DFT results

formula	symmetry	functional	abs. cross section per particle volume (small sphere in water, 400–700 nm) [μm²/μm³]	abs. cross section per particle volume (small sphere in water, 700–1350 nm) [μm²/μm³]
Sc2Mo4Si5 (scandium molybdenum silicide)	Ibam	DFT (r2SCAN)	10	4.0